## Hf₂Nb₂Zn in I4/mmm, No. 139
optPBE-vdW results
formation energy: -0.10 eV per atom

## Au₄K₄S₇Se in Imm2, No. 44
r²SCAN results
formation energy: -0.71 eV per atom

## PdNiSn4 in P4/mmm
GGA-PBEsol results
formation energy: -0.33 eV per atom

## As₄BiPt₄Sb₃ in R3, No. 146
GGA-PBEsol results
formation energy: -0.46 eV per atom

## Cu₂Nb₈O₂₁ in C2/m, No. 12
r²SCAN results
formation energy: -2.65 eV per atom

## NbO₈Sc₂Ta in Cm, No. 8
r²SCAN results
formation energy: -3.43 eV per atom

## Ti4Cu2O in Fd-3m
GAM results
remark: doubtful: it includes the strain energy of another functional's geometry
formation energy: -0.63 eV per atom

## ordered ZnSe₀.₅Te₀.₅ in Cm, No. 8
SG4 results
remark: doubtful: it includes the strain energy of another functional's geometry
formation energy: -0.47 eV per atom